## Sr2PH (space group P21/c, no. 14)
DFT-r2SCAN results
distance to the next valence band: 0.23 eV

## KAg2YBr6 (space group R3)
r2SCAN+rVV10 results
distance to the next valence band: 0.00 eV

## CdAg2SiTe2Se2 (space group C2, no. 5)
r2SCAN+rVV10 results
distance to the next valence band: 0.01 eV

## CuAs2Cl (space group R3m, no. 160)
r2SCAN+rVV10 results
distance to the next valence band: 0.00 eV

## LiClO4 (space group Pnma, no. 62)
DFT-r2SCAN results
distance to the next valence band: 0.00 eV

## Cs3AtCl2 (space group P-3m1, no. 164)
r2SCAN+rVV10 results
distance to the next valence band: 0.00 eV

## Cs2B12Cl12 (space group Fm-3, no. 202)
r2SCAN+rVV10 results
distance to the next valence band: 0.00 eV

## ErHoK2Te4 (space group P2/m, no. 10)
r2SCAN+rVV10 results
distance to the next valence band: 0.00 eV

## C16H48Si8 (space group P-1, no. 2)
r2SCAN+rVV10 results
distance to the next valence band: 0.44 eV

## TaOsSb (space group F-43m)
DFT-r2SCAN results
distance to the next valence band: 0.00 eV

## BaZn2F6 (space group C2/m)
DFT-r2SCAN results
distance to the next valence band: 0.10 eV

## Cu3Er2KSe5 (space group Cmcm, no. 63)
DFT-r2SCAN results
distance to the next valence band: 0.07 eV

## Na2LiAgCl4 (space group Imma)
DFT-r2SCAN results
distance to the next valence band: 0.00 eV

## ordered In0.75Al0.25Sb (space group P-43m, no. 215)
r2SCAN+rVV10 results
distance to the next valence band: 0.00 eV

## Ti3Y4GeO14 (space group R-3m, no. 166)
DFT-r2SCAN results
distance to the next valence band: 0.13 eV

## Ac5NaS8 (space group I-4, no. 82)
r2SCAN+rVV10 results
distance to the next valence band: 0.00 eV

## AgBa2LiH6 (space group Fm-3m, no. 225)
DFT-r2SCAN results
distance to the next valence band: 2.22 eV

## CuLi3I4 (space group I-42m, no. 121)
r2SCAN+rVV10 results
distance to the next valence band: 0.00 eV

## rock salt PbTe
r2SCAN+rVV10 results
distance to the next valence band: 0.86 eV

## Ir2Se3 (space group R-3c, no. 167)
DFT-r2SCAN results
distance to the next valence band: 0.15 eV

## Hf2Zn2BaO7 (space group I4/mmm, no. 139)
DFT-r2SCAN results
distance to the next valence band: 0.00 eV

## ordered RbBr0.625Cl0.375 (space group R-3m, no. 166)
r2SCAN+rVV10 results
distance to the next valence band: 0.00 eV

## CuRb3Ge4 (space group Pmmn, no. 59)
DFT-r2SCAN results
distance to the next valence band: 0.00 eV

## RbGeP (space group Cm)
r2SCAN+rVV10 results
distance to the next valence band: 0.48 eV